Mo(110) surface under thermal ALD of Mo with MoO2F2, CH3CH2I and H2 supplied in turn, doses: 10 Pa for 2 s then 100 Pa for 10 s then 100 Pa for 10 s, with 5 s purges / a mean-field microkinetic model on optB88-vdW//rev-vdW-DF2 (worse than guessing on published processes) (remark: this model missed its lab check; saturation is unsure, as dense layers rebuild the surface; no growth of Mo, with solid MoO2 favoured; that may be false, as this functional puts deposition too far uphill) / net growth per cycle of molybdenum at a deposition temperature of 300 °C: 0.00 atoms/nm² / net growth per cycle of molybdenum at a deposition temperature of 400 °C: 0.00 atoms/nm²